Simulation summary

H2O adsorbed on Ru(10-15) precovered with 2.4 Me-amd per nm², 1.69 nm² cell, Me-amd: N,N'-dimethylacetamidinate by r2SCAN+rVV10//rev-vdW-DF2 (remark: the same calculation in rev-vdW-DF2 missed its lab check on clean surfaces; the clean surface's cell may differ in width) => adsorption energy relative to that on the clean surface (positive = destabilized) 0.20 eV
BH3 adsorbed on Ir(111) precovered with 2.5 Me-amd per nm², 1.61 nm² cell, Me-amd: N,N'-dimethylacetamidinate by RPBE//rev-vdW-DF2 (remark: the same calculation in rev-vdW-DF2 missed its lab check on clean surfaces; the clean surface's cell may differ in width) => adsorption energy relative to that on the clean surface (positive = destabilized) 0.12 eV
SiH3SiHSiH3 adsorbed on Si-terminated IrSi(011) (axes b < a < c) precovered with 4.4 PF3 per nm², 1.57 nm² cell by r2SCAN+rVV10//rev-vdW-DF2 (remark: the same calculation in rev-vdW-DF2 missed its lab check on clean surfaces; an adsorbate has partly split; an adsorbed state may be short-lived) => adsorption energy relative to that on the clean surface (positive = destabilized) 1.32 eV
adsorbed AlI3 on the aluminum-terminated (001) surface of θ-phase CuAl2 precovered by 6.8 iodine atoms per square nanometer, 1.46 nm² cell by optB88-vdW//rev-vdW-DF2 (remark: the same calculation in rev-vdW-DF2 missed its lab check on clean surfaces; the surface itself rearranges; an adsorbed state may be short-lived; it binds differently on the clean surface) => adsorption energy relative to that on the clean surface (positive = destabilized) 1.59 eV
SiH3SiH2 on Co/Si-terminated CoSi(100) with preadsorbed acac (2.6 nm⁻²), 1.56 nm² cell, acac: acetylacetonate by r2SCAN+rVV10//rev-vdW-DF2 (remark: the same calculation in rev-vdW-DF2 missed its lab check on clean surfaces; the slab's lower magnetic state isn't used; the clean surface's cell may differ in width) => adsorption energy relative to that on the clean surface (positive = destabilized) 1.90 eV
atomic N adsorbed on Mo(110) precovered with 1.7 PhEt per nm², 1.75 nm² cell, PhEt: ethylbenzene by RPBE//rev-vdW-DF2 (remark: the same calculation in rev-vdW-DF2 missed its lab check on clean surfaces; the search may have missed a lower arrangement of the layer; the clean surface's cell may differ in width) => adsorption energy relative to that on the clean surface (positive = destabilized) -0.04 eV
AlH(CH3) on iPr-dad-precovered Al/Ni-terminated NiAl(110) (1.2 iPr-dad/nm²), 1.64 nm² cell, iPr-dad: 1,4-diisopropyl-1,4-diazabutadiene by RPBE//rev-vdW-DF2 (remark: the same calculation in rev-vdW-DF2 missed its lab check on clean surfaces; the clean surface's cell may differ in width) => adsorption energy relative to that on the clean surface (positive = destabilized) 0.34 eV
SiHCl3 adsorbed on Si-terminated CoSi2(111) precovered with 1.3 iPr-amd per nm², 1.49 nm² cell, iPr-amd: N,N'-diisopropylacetamidinate by rev-vdW-DF2 (remark: this method missed its lab check on clean surfaces; the clean surface's cell may differ in width) => adsorption energy relative to that on the clean surface (positive = destabilized) -0.03 eV
Rh(acac)(cod) adsorbed on Rh(211) precovered with 11.2 B per nm², 1.78 nm² cell, acac: acetylacetonate, cod: 1,5-cyclooctadiene by RPBE//rev-vdW-DF2 (remark: the same calculation in rev-vdW-DF2 missed its lab check on clean surfaces; the surface itself rearranges; the clean surface was searched harder than the layer; it binds differently on the clean surface) => adsorption energy relative to that on the clean surface (positive = destabilized) 0.28 eV
Si2Cl6 on Si-precovered (8.9 nm⁻²), Si-terminated Mo3Si(110), 1.35 nm² cell by optB88-vdW//rev-vdW-DF2 (remark: the same calculation in rev-vdW-DF2 missed its lab check on clean surfaces; it binds differently on the clean surface) => adsorption energy relative to that on the clean surface (positive = destabilized) -0.04 eV
SiCl4 adsorbed on Ni/Si-terminated NiSi(111) precovered with 1.9 (Cp) per nm², 1.54 nm² cell by optB88-vdW//rev-vdW-DF2 (remark: the same calculation in rev-vdW-DF2 missed its lab check on clean surfaces; the clean surface's cell may differ in width) => adsorption energy relative to that on the clean surface (positive = destabilized) -0.19 eV
CH on the Si-precovered (14.5 atoms nm⁻²), Si-terminated tetragonal WSi2(112) surface, 1.24 nm² cell by optB88-vdW//rev-vdW-DF2 (remark: the same calculation in rev-vdW-DF2 missed its lab check on clean surfaces; the surface itself rearranges; the search may have missed a lower arrangement of the layer) => adsorption energy relative to that on the clean surface (positive = destabilized) -0.28 eV
Mo(CO)6 adsorbed on the I-precovered (4.8 nm⁻²), Si-terminated (112) surface of tetragonal MoSi2, 1.65 nm² cell by r2SCAN+rVV10//rev-vdW-DF2 (remark: the same calculation in rev-vdW-DF2 missed its lab check on clean surfaces; an adsorbed state may be short-lived; it binds differently on the clean surface) => adsorption energy relative to that on the clean surface (positive = destabilized) 0.05 eV
CH2CCH2 on Ni-terminated δ-Ni2Si(100) (b < a < c setting) with 8.6 SiCl nm⁻² preadsorbed, 1.05 nm² cell by optB88-vdW//rev-vdW-DF2 (remark: the same calculation in rev-vdW-DF2 missed its lab check on clean surfaces; the layer has a lower arrangement that the search missed; it binds differently on the clean surface) => adsorption energy relative to that on the clean surface (positive = destabilized) 1.31 eV